| Crystal | Space group | Case | Method | Remark | Thermopower at 300 K for a doping level of 1e+18 cm⁻³ [μV/K] | Thermopower at 300 K for a doping level of 1e+19 cm⁻³ [μV/K] | Thermopower at 300 K for a doping level of 1e+20 cm⁻³ [μV/K] | Thermopower at 300 K for a doping level of 1e+21 cm⁻³ [μV/K] |
|---|---|---|---|---|---|---|---|---|
| scandium(III) selenide | C2/m | conduction-band electrons | HSE06 with spin–orbit coupling | - | -488 | -297 | -132 | -30 |
| AgYTe2 | P-421m | conduction-band electrons | r2SCAN with spin–orbit coupling | The undoped crystal's own electrons and holes change the coefficient by 10 μV/K or more up to 10¹⁸ per cm³ at 900 K, and the second set's often at heavier doping and lower temperature too. Those values hang on the gap, and on giving electrons and holes the same relaxation time. r2SCAN usually makes a gap too narrow. HSE06 gives these bands a gap of 1.38 eV | -452 | -262 | -129 | -56 |
| Cu2CdO4 | I41/amd | electrons | r2SCAN with spin–orbit coupling | The undoped crystal's own electrons and holes change the coefficient by 10 μV/K or more up to 10¹⁸ per cm³ at 600 K and up to 10¹⁹ at 900 K, and the second set's often at heavier doping and lower temperature too. Those values hang on the gap, and on giving electrons and holes the same relaxation time. r2SCAN usually makes a gap too narrow. HSE06 gives these bands a gap of 2.40 eV | -682 | -483 | -285 | -99 |
| tungsten sulfoselenide | P-3m1 | p-type conduction | r2SCAN with spin–orbit coupling | The undoped crystal's own electrons and holes change the coefficient by 10 μV/K or more up to 10¹⁸ per cm³ at 900 K, and the second set's often at heavier doping and lower temperature too. Those values hang on the gap, and on giving electrons and holes the same relaxation time. r2SCAN usually makes a gap too narrow. HSE06 gives these bands a gap of 1.33 eV | 464 | 270 | 103 | 35 |